{"formula": "wolframite-type magnesium molybdate", "case": "palladium-on-magnesium substitution (Pd_Mg), 1 in 4", "xc": "PBEsol", "substitutional energy [eV]": 6.12}
{"formula": "TaNbNi2Al4", "sg": "Cm", "case": "W substituting for Ta, 1 in 4", "xc": "LDA", "remark": "doubtful: it includes the strain energy of another functional's geometry", "substitutional energy [eV]": 0.32}
{"formula": "MgMn5O8", "sg": "I-4m2, No. 119", "case": "molybdenum-on-manganese substitution (Mo_Mn) (site 1 of 2), 1 in 10", "xc": "PBEsol", "remark": "not the ground state; doubtful: the cells may be in different spin or electronic states, so their differences needn't come from the stated change", "substitutional energy [eV]": 1.35}
{"formula": "Ti4Rh3Co", "sg": "P4/mmm, No. 123", "case": "zirconium-on-titanium substitution (Zr_Ti) (13-fold site), 1 in 16", "xc": "r²SCAN", "substitutional energy [eV]": 0.44}
{"formula": "Co5Ni3Si4", "sg": "Pm", "case": "As substituting for Si (site 4 of 4), 1 in 8", "xc": "r²SCAN", "substitutional energy [eV]": 1.12}
{"formula": "CaAu8Al4", "sg": "C2/m, No. 12", "case": "indium-on-aluminum substitution (In_Al), 1 in 8", "xc": "HSE06", "substitutional energy [eV]": 0.84}
{"formula": "BaPdAg2Ga4", "sg": "R-3m, No. 166", "case": "copper-on-palladium substitution (Cu_Pd), 1 in 4", "xc": "r²SCAN", "substitutional energy [eV]": 1.23}
{"formula": "GaGeSb", "sg": "P-3m1", "case": "As substituting for Ge, 1 in 8", "xc": "PET-OMat-S (machine-learned potential)", "substitutional energy [eV]": 0.26}
{"formula": "cubic Laves phase NbCo2", "case": "magnesium-on-cobalt substitution (Mg_Co), 1 in 16", "xc": "r²SCAN", "substitutional energy [eV]": 1.11}
{"formula": "Ag7Al", "sg": "Pmmm, No. 47", "case": "lead-on-silver substitution (Pb_Ag) (site 3 of 4), 1 in 28", "xc": "PBEsol", "remark": "doubtful", "substitutional energy [eV]": 0.62}
{"formula": "MnRu4Ge3", "sg": "I4/mmm, No. 139", "case": "aluminum-on-germanium substitution (Al_Ge) (14-fold site), 1 in 12", "xc": "PET-OMat-S (machine-learned potential)", "substitutional energy [eV]": -1.14}
{"formula": "La9In3N2", "sg": "P-3m1", "case": "Pb substituting for In (site 2 of 2), 1 in 6", "xc": "HSE06", "remark": "doubtful: it includes the strain energy of another functional's geometry", "substitutional energy [eV]": -0.29}
{"formula": "Pt3B", "sg": "P6_322, No. 182", "case": "carbon-on-boron substitution (C_B), 1 in 6", "xc": "r²SCAN", "remark": "doubtful", "substitutional energy [eV]": 2.26}
{"formula": "Hf2Ge", "sg": "I4/mcm, No. 140", "case": "niobium-on-hafnium substitution (Nb_Hf), 1 in 16", "xc": "r2SCAN+SOC", "remark": "doubtful: it includes the strain energy of another functional's geometry", "substitutional energy [eV]": 0.33}
{"formula": "ordered HgS0.4Te0.6", "sg": "F222, No. 22", "case": "iodine-on-tellurium substitution (I_Te) (site 1 of 2), 1 in 9", "xc": "SOGGA", "substitutional energy [eV]": -0.05}
{"formula": "YScAl2N4", "sg": "P2/m, No. 10", "case": "magnesium-on-scandium substitution (Mg_Sc), 1 in 4", "xc": "PBEsol", "substitutional energy [eV]": 2.94}